Calculated properties

Calculations on B on Si's site in alpha-quartz SiO2 (space group P3221) with DFT-HSE06 (remark: a lower state may be missing; the carriers may be the host's own; a charge may not be stable; a further charge may be stable; not checked against measurements) yield a highest stable charge state of 3 e. Calculations on a Si dopant on a Sr site in cubic SrTiO₃ with DD-RSH-CAM (remark: the perfect host is probably unstable at 0 K; a further charge may be stable) yield a highest stable charge state of 2 e and a minimum stable charge state of 0.00 e.